Simulation summary

## bixbyite Y₂O₃, Hf–Ca defect pair (Hf_Y–Ca_Y), charge -1, spin 1/2, on the Y site with 6 O at a mean 2.28 Å and the Y site with 6 O at a mean 2.28 Å, about C1 symmetry, nucleus: Y with 6 O at 2.24 to 2.38 Å, 3.79 Å from the atom with the most spin
r2SCAN on HSE06 geometries results
remark: hardly checked against measurements for such a metal; the orbital term is left out, and may be large; the isotropic part lacks core polarization
⁸⁹Y isotropic hyperfine coupling constant: -18.1 MHz
anisotropic ⁸⁹Y hyperfine parameter b (A∥ = a + 2b): -2.78 MHz